Calculated properties

crystal	space group	case	theory	remark	result
EuHg3	P6_3/mmc	(0001) surface plane, 7.6 Å film	HSE06	not the ground state	near-EF spin polarization 12.09 %; maximum site-projected spin moment 7.108 Bohr magnetons
HfNbTi3C5	R3m	tantalum-on-titanium substitution (site 3 of 3), 1 in 12	HSE06	-	D(E) averaged from about 0.4 eV below to about 0.4 eV above EF 0.178 states/eV per atom